| formula | space group | system | method | remark | result | observed |
|---|---|---|---|---|---|---|
| FeMo₃S₄ | P1̄, #2 | - | HSE06 | doubtful: it includes the strain energy of another functional's geometry | formation energy per atom -0.75 eV per atom | - |
| Al₃GaN₂As₂ | P3m1, #156 | substitutional Te impurity at the As site (next to 4 Al), 1 in 8 | MS2 | - | density of states within about 0.4 eV of the Fermi energy 0.074 states/eV per atom | - |
| Co₂RuGeSi₂ | P4mm, #99 | - | PBEsol | - | magnetic moment per atom 0.12 μB/atom | - |
| BaCaCdAsBi | Cmc2₁, #36 | - | PBEsol | - | average volume per atom 30.6 Å³ per atom | - |
| LuYH₂O₂S₂ | Pm, #6 | - | MS-PBEl | - | theoretical E_gap 3.14 eV | - |
| Ag4Zn5Al | P4/mmm | (101) surface, 11.0 Å film | AM05 | - | density of states within about 0.2 eV of the Fermi energy 0.265 states/eV per atom | - |
| Hf₅BN₄ | I4/m, #87 | - | PET-MAD-S 1.6 (machine-learned potential) | - | C44 130.2 GPa; Voigt-Reuss-Hill Poisson ratio ν_VRH 0.201; longitudinal wave velocity of the polycrystalline aggregate 5.696 km/s; vt (polycrystal) 3.486 km/s; elastic Debye temperature θD 499.0 K | - |
| CuCo₂Zr₃(1 1 0) surface | P4/mmm, #123 | 9.0 Å film | EAM (force field) | - | surface energy 2.01 J/m^2 | - |
| InZnPd₂ | P4/mmm, #123 | substitutional Mg impurity at the In site, 1 in 8 | GAM | doubtful: it includes the strain energy of another functional's geometry | energy of substitution -0.12 eV | - |
| InCu₄Sb | F4̄3m, #216 | - | HSE06 | - | theoretical E_gap 0.00 eV | - |
| HfPTe(1 0 0) surface | Immm, #71 | 10.8 Å film | PBEsol | - | E_vac − EF 4.55 eV | - |
| YNbSi | I4/mmm | (100) surface, 5.9 Å film | r2SCAN | - | surface energy 1.88 J/m^2 | - |
| InSc₃Y₂N₆ | Pmm2, #25 | neutral Sc monovacancy (site 1 of 3), 24-atom cell | HSE06 | doubtful: the moment doesn't fit the electron count, so bands are partly filled on this k-mesh | theoretical max. energy gap near EF 0.735 eV; theoretical energy gap between occupied and unoccupied states 0.000 eV; M_tot per cell 2.498 μ_B; largest local spin magnetic moment μ_spin 0.450 μ_B | - |
| SnS2 | I41/amd | Se substituting for Sn, 1 in 8 | HSE06 | - | theoretical max. energy gap near EF 1.661 eV; theoretical energy gap between occupied and unoccupied states 1.661 eV | SnS2 (P-3m1): band gap 2.22 eV (single crystal, n-type, grown by chlorine vapor transport) |
| Pt₉Hf₂Sb | P4/mmm, #123 | substitutional vanadium impurity at the Hf site, 1 in 4 | HSE06 | - | density of states within about 0.4 eV of the Fermi energy 0.245 states/eV per atom; spin polarization near the Fermi level 7.22 %; M_tot per cell 2.048 μ_B; largest local spin magnetic moment μ_spin 1.971 μ_B | - |
| AlW₂ | P3̄m1, #164 | - | SevenNet-l3i5 (machine-learned potential) | - | formation energy per atom 0.08 eV per atom | - |
| Cd₅MgS₆ | R3, #146 | substitutional Cu impurity at the Cd site (site 3 of 3), 1 in 20 | r2SCAN | - | M_tot per cell 1 μ_B; largest local spin magnetic moment μ_spin 0.455 μ_B | - |
| FeZr₂Si₂ | C2/m, #12 | neutral Fe monovacancy, 30-atom cell, from the pure elements | PBEsol | - | defect formation energy 1.84 eV | - |
| NaKGeO₃ | Pna2₁, #33 | neutral Ge monovacancy, 48-atom cell | r2SCAN | - | mean outward relaxation of the nearest neighbours around the defect -0.297 Å; greatest distance moved by any host atom 1.813 Å | - |
| tetragonal zircon BiVO4 | I41/amd | W substituting for V, 25% W | PBEsol+U | - | theoretical max. energy gap near EF 1.875 eV; theoretical energy gap between occupied and unoccupied states 0.000 eV | - |
| AgPd₅P | P4/mmm, #123 | substitutional Cd impurity at the Ag site, 1 in 4 | rMS-RPBEl | - | density of states within about 0.4 eV of the Fermi energy 0.552 states/eV per atom | - |
| ordered BeCl₁.₅I₀.₅ | Cm, #8 | - | HISS | - | theoretical max. energy gap near EF 6.998 eV; theoretical energy gap between occupied and unoccupied states 6.998 eV | - |
| Sc₄CSb₂ | I4/mmm, #139 | substitutional Bi impurity at the Sb site, 1 in 10 | r2SCAN | - | density of states within about 0.4 eV of the Fermi energy 0.733 states/eV per atom | - |
| Ga₈Cu₄Y | C2/m, #12 | neutral Ga monovacancy (site 3 of 4), 26-atom cell, from the pure elements | MACE-MPA-0 (machine-learned potential) | - | defect formation energy 0.18 eV | - |
| RhIrBaSi₂(1 0 0) surface | I4̄m2, #119 | 4.1 Å film | BEEF-vdW | - | density of states within about 0.2 eV of the Fermi energy 0.517 states/eV per atom | - |
| V5BGe3 | P63/mcm | Ti substituting for V (8-fold site), 1 in 20 | SCAN+rVV10 | doubtful: it includes the strain energy of another functional's geometry | energy of substitution -0.35 eV | - |
| InAl5N5As | P3m1 | neutral N vacancy (site 2 of 5), 36-atom cell, from the pure elements | TM | doubtful: it includes the strain energy of another functional's geometry | defect formation energy 5.66 eV | - |
| CoPSe (cobalt phosphoselenide) | P2₁3, #198 | - | r2SCAN | - | theoretical minimum vertical band gap 1.443 eV | - |
| Al₄Cu₂Rh | Cmmm, #65 | neutral Al antisite on the Rh site, 42-atom cell | r2SCAN+D3(BJ)-ATM | - | density of states within about 0.4 eV of the Fermi energy 0.188 states/eV per atom | - |
| ordered ZnS₀.₇₅Te₀.₂₅ | P4̄m2, #115 | neutral S monovacancy (site 1 of 2), 32-atom cell | PBEsol | - | mean outward relaxation of the nearest neighbours around the defect -0.269 Å; greatest distance moved by any host atom 1.159 Å | - |
| Bi2Sb2Se3Te3 | P2/m | sheet, 2 layers | SG4 | - | E_vac − E_CBM 4.79 eV | - |
| tetragonal GeP | I4mm | (110) surface, 5.0 Å film | HSE06 | doubtful: it includes the strain energy of another functional's geometry | surface energy 0.47 J/m^2 | - |